Calculated properties

GFN1-xTB (tight binding) gives Be3Se4Zn in P-43m, cubic (at 2.5 GPa) a frequency of the lowest Γ-point optical mode (negative values denote imaginary frequencies) of 112.0 cm⁻¹.